Simulation summary

monoclinic ZrO2 [P21/c], Cl_O–Mg_Zr center, charge -1, on the O site with 3 Zr at 2.05 to 2.16 Å, atom: Zr with 6 O at 2.05 to 2.26 Å and 1 Cl at 2.54 Å, 2.5 Å from the defect; PBEsol ΔSCF on r²SCAN geometries (remark: such values missed their lab check, which had only other elements); Zr 3d core-electron binding energy shift (ΔCEBE) relative to the pristine lattice: -0.18 eV